Simulation summary

Calculations on a surface Zn atom (bonded to 4 O, and to O of the adsorbate; 2.4 Å below the adsorbate-free surface's top heavy atom) beside the adsorbed product of the step O-AlCl2* + H2O → O-AlCl(OH)* + HCl (earlier: AlCl3 monomer binds at O-H and loses Cl as HCl) on amorphous InGaZnO4 with 6.9 OH per nm² (coverage 0.86 per nm²) with r2SCAN+rVV10 (remark: one small patch, and a learned potential made the glass; the surface is metastable, as it has a lower form; the product may have lower forms) yield a minimum Zn–O bond length of 1.95 Å, a maximum Zn–O bond length of 2.11 Å and a substrate–adsorbate bond distance d(Zn–O) of 2.16 Å.

With r2SCAN+rVV10, we obtain for a surface O atom (bonded to 2 Al, and to Hf of the adsorbate; 1.3 Å below the adsorbate-free surface's top heavy atom) beside the adsorbed product of the step O-H* + HfCl4 → O-HfCl3* + HCl on non-crystalline Al2O3 carrying 7.2 OH per nm² of surface (coverage = 0.90/nm2) (remark: one small patch, and a learned potential made the glass; the surface is metastable, as it has a lower form; the product may have lower forms) a minimum O–Al bond length of 1.83 Å, a maximum O–Al bond length of 1.90 Å and a substrate–adsorbate bond distance d(O–Hf) of 2.03 Å.

With r2SCAN-D4/SMD//B3LYP-D4, we obtain for the aqueous HBr + Sn(OH)2(CH3)(OSn(OH)2(CH3)) reaction that gives SnBr(OH)2(CH3) + Sn(OH)3(CH3) (un-ionized molecules at 1 M in pure water, without explicit solvation) (remark: checked against only a few measurements) a reaction free energy at 25 °C of -83.2 kJ mol⁻¹.

Calculations on Mo1 Si2 (I4/mmm) (C11b, [100](001) shear, all other σij = 0) with RPBE yield a true shear stress at a shear strain of 21% of 32.1 GPa, a true shear stress at a shear strain of 23.4% of 33.0 GPa, a true shear stress at a shear strain of 24.5% of 33.0 GPa, a true shear stress at a shear strain of 25.4% of 32.5 GPa, a true shear stress at a shear strain of 26.2% of 31.5 GPa and a true shear stress at a shear strain of 28% of 27.9 GPa.

Calculations on an In atom (bonded to 5 O and 1 H; to 5 O without the defect; 1.95 Å from the defect) at an O vacancy holding two H (charge +2; as one H on metal and a hydroxyl; the missing O was bonded to 1 In, 2 Ga and 1 Zn; nearest metals Zn at 1.8 Å, In at 2.0 Å, Ga at 2.4 Å, Ga at 2.8 Å and Ga at 3.2 Å) in non-crystalline In–Ga–Zn oxide with [In]:[Ga]:[Zn] = 1:2:1 with r2SCAN (remark: not checked against measurements; a learned potential made the glass; includes a lasting rearrangement of the glass; without the cell's charged background, about 0.2 eV higher per unit of positive charge; with the core hole its sign may differ) yield an initial-state In 1s core-level binding energy shift relative to the In average in the defect-free film of 0.41 eV and an initial-state contribution to the In 1s binding energy shift, referenced to the same atom with no defect present of 0.12 eV.

Calculations on Ag migration by the vacancy mechanism in WC (P-6m2) (on C's site, paired with a vacancy of C) with RPBE on r2SCAN geometries (remark: the same calculation in r2SCAN missed its lab check; an upper bound) yield a diffusion activation energy at constant vacancy concentration of 2.71 eV.

With LC-ωPBE-D3(BJ)/SMD//B3LYP-D4, we obtain for SiO2 etching in water (cluster Si(OH)F2-OSiH3, Si-O bond broken by 2 HF) (microsolvated by 3 additional H2O, c(preassociated etchant) = 1 mol/L, associative path) (remark: this method missed its lab check; a structure keeps a stray imaginary mode) a free energy of adduct intermediate IM3 with respect to the isolated reactants at 25 °C of 14.5 kJ mol⁻¹.

With PBEsol ΔSCF on r2SCAN+rVV10 geometries, we obtain for a surface Hf atom (bonded to 6 O, and to N of the adsorbate; 0.8 Å below the adsorbate-free surface's top heavy atom) beside intact adsorbed SiMe3(NMe2) on bare monoclinic HfO2(-111) (coverage 0.76 per nm²) (remark: its lab check passed, but had no case like this; less sure for a transition metal in a compound) a Hf 4f7/2 core-level shift with respect to the substrate line of -0.11 eV.

Calculations on the gas-phase dissociative electron attachment e⁻ + Ta(NtBu)(OH)2 → Ta(OH)2⁻ + NtBu with PBE0-D3(BJ)//ωB97X-D3(BJ) (remark: not checked against measurements) yield a reaction threshold energy from thermochemistry at 0 K of 5.30 eV.

Calculations on an inhibitor layer of 1-octanethiol (bound by OctSH → C8H17S* + ½ H2) on clean tungsten (110) surface (supercell area 1.48 nm², surface density 0.7 molecules per nm²) with r2SCAN+rVV10 yield a projected vdW area of the molecules per unit surface area, overlaps counted once of 0.34, a maximum pinhole diameter of 8.1 Å and a mean height of the topmost atoms of the molecules above the surface of 4.8 Å.

Calculations on N_Si in β-Si3N4 (charge 0, spin 1/2, about C1 symmetry, nucleus: Si with 4 N at 1.71 to 1.77 Å, 2.63 Å from the atom with the most spin) with HSE06 yield a Voronoi spin population of the atom of 0.014 electrons, a local s-channel spin population (PAW-sphere projection) of 0.003 electrons, an atomic p spin population ρp (PAW sphere) of 0.006 electrons and a d contribution to the site's PAW-sphere spin magnetisation of 0.003 electrons.

Calculations on an isolated neutral Zr–Tl atom pair (most stable electronic state found within the spin-unrestricted approach) with scalar-relativistic r2SCAN yield a net number of unpaired spins at a separation of 0.35 Å of 1, a net number of unpaired spins at a separation of 0.4 Å of 3, a net number of unpaired spins at a separation of 0.45 Å of 7, a net number of unpaired spins at a separation of 0.5 Å of 3, a net number of unpaired spins at a separation of 0.6 Å of 3 and a net number of unpaired spins at a separation of 0.7 Å of 3.

With HSE06 on r2SCAN geometries, we obtain for an O atom (bonded to 1 In and 2 Ga; 3.16 Å from the defect) at interstitial H (charge -1; as a hydroxyl; nearest metals Ga at 2.4 Å, Ga at 2.4 Å, In at 2.5 Å, In at 2.6 Å and Ga at 3.0 Å) in amorphous In-Ga oxide (In:Ga = 1:5) (remark: such values missed their lab check; a learned potential made the glass; metals trap two of the electrons, and in HSE06 such forms are almost never as stable as charge +1) a ¹⁷O quadrupolar coupling constant C_Q of 3.13 MHz.

With r2SCAN, we obtain for the intrinsic stacking fault (ISF) on (111) in As1 In1 (F-43m) (εxx = εyy = +2% with x and y in the plane, one per 49 Å in a periodic cell) (remark: not checked against measurements) a computed band gap reduction of 0.167 eV, a ΔEv relative to the perfect crystal of 0.155 eV and a conduction band offset relative to the perfect crystal (positive upward) of -0.011 eV.

With HSE06 ΔSCF on r2SCAN geometries, we obtain for an O atom (neighbours Zn at 1.91 Å (which has 4 O), In at 2.10 Å (6 O), In at 2.24 Å (5 O), In at 2.36 Å (6 O); 3.84 Å from the defect) at an O vacancy holding one H (charge -1; as H on metal; the missing O was bonded to 2 In and 2 Ga; nearest metals Ga at 1.8 Å, Ga at 2.2 Å, In at 2.3 Å, In at 2.3 Å and Ga at 3.4 Å) in non-crystalline In–Ga–Zn oxide with [In]:[Ga]:[Zn] = 4:1:1 (remark: not checked against measurements; a learned potential made the glass; the structure isn't a minimum in HSE06; it may ionize in a larger cell; metals trap two of the electrons, and in HSE06 such forms are almost never as stable as charge +1; without the cell's charged background, about 0.2 eV higher per unit of positive charge) a ΔBE(O 1s) relative to the O mean in the defect-free film of -0.04 eV.

Calculations on an O atom (bonded to 2 In and 1 Zn at 1.96 to 2.21 Å) in non-crystalline In–Ga–Zn oxide with [In]:[Ga]:[Zn] = 2:1:3 (quenched structure 1, no defects) with LAK on r2SCAN geometries (remark: such values missed their lab check; a learned potential made the glass) yield a ¹⁷O quadrupolar coupling constant C_Q of 4.64 MHz.

With r2SCAN-D4//ωB97X-D3(BJ), we obtain for the gas-phase dissociative ionization e⁻ + CF3COMe → CF3C(O)CH2⁺ (rearranged) + H + 2 e⁻ (parent molecule: 1,1,1-trifluoroacetone) a reaction threshold energy from thermochemistry at 0 K of 13.60 eV.

With RPBE on rescaled PBEsol geometries, we obtain for the step along [1-10] on the (110) surface of Ta (Im-3m) (unreconstructed, one layer high, from the vicinal (5 5 -2) surface with terraces 8.2 Å wide) (remark: the same calculation in r2SCAN+rVV10 missed its lab check) a step formation energy E_step per unit cell along the step of 808 meV and a step energy per unit length of 171.2 meV/Å.

Calculations on the reaction O-[C3H9Si]* + Mo(NtBu)2(NMe2)2 → O-Mo(NtBu)2(NMe2)* + [C3H9Si]NMe2 (Mo(NtBu)2(NMe2)2 = bis(tert-butylimido)bis(dimethylamido)molybdenum) at a full inhibitor layer of (dimethylamino)trimethylsilane (bound by SiMe3(NMe2) + H* → SiC3H9* + C2H7N; 2.8 per nm²), less one molecule per cell, on amorphous SiO2 with 4.1 OH per nm² (1.45 nm² cell, gas at 10 Pa) with transition-state theory on HSE06-D3(BJ)//r2SCAN+rVV10 (remark: not checked against measurements; an unconfirmed saddle; one patch of a glass that a learned potential made; the slab has a lower form; with estimated vibrations) yield a lg(k/s⁻¹) for the reaction starting from the adsorbed state, 250 °C of -11.5.

Calculations on the reaction Si-N + HF → Si-F + H-N of one molecule with one Si-N bond in amorphous SiOCN with 11% H (modelled as Si40O40N18C10H14) (lowest found in a search over such bonds) with r2SCAN on r2SCAN+rVV10 geometries (remark: barely checked against measurements; the glass is a bond-switching model; probably about 0.2 eV too low, to judge by coupled cluster on molecules; the molecule may have easier ways to react) yield a reaction barrier measured from the free molecule and the empty glass of 0.01 eV.

Calculations on the gas-phase dissociation SiCl(NMe2)2 → Si(NMe2)2 + Cl with r2SCAN-D4//ωB97X-D3(BJ) (remark: not checked against measurements) yield a D_0 of 3.17 eV.

With PBE0-D3(BJ)//ωB97X-D3(BJ), we obtain for the gas-phase conversion of SiHCl3 to SiH3SiCl3 via silylation by SiH4 with release of H2 (remark: not checked against measurements) a ΔH‡(298 K) relative to separated reactants on the singlet surface of 259.9 kJ mol⁻¹.

With ωB97X-D3(BJ), we obtain for the gas-phase ligand exchange MoCp2Cl2 + AlH3 → MoHCp2Cl + AlH2Cl a distance between the Mo and Cl atoms of the reacting bond in the first reactant of 2.44 Å, a Mayer bond order in reactant 1 of the Mo–Cl bond involved in the reaction of 0.91, an atomic charge of Mo in the first reactant from Hirshfeld population analysis of 0.50 e, a separation between the Al and H atoms of the second reactant's reacting bond of 1.59 Å, a Mayer's bond order for the reacting aluminum-hydrogen bond in the second-listed reactant of 0.95 and a Hirshfeld charge on Al in the second reactant of 0.49 e.

Calculations on the elementary step CH3O* + * → HCHO* + H* on Ni(111) with r2SCAN+rVV10//rev-vdW-DF2 (remark: not checked against measurements) yield a ΔE_rxn (species adsorbed separately) of 0.39 eV.